Computed values

nitrogen substituting for oxygen near the interface of amorphous Al₂O₃ on amorphous InGa₃Zn₂O₈, 1.2 Å deep in the a-Al₂O₃ layer measured from interface 1, bonded to 2 Al and 1 Ga by TASK (remark: one site in one model; the glass itself may hold the carrier; includes a wider rearrangement of the stack; not converged with the cell's size; an unsure charge correction; the same calculation in HSE06 missed its lab check) → transition level above valence band of amorphous InGa3Zn2O8 (+4/+1) 0.73 eV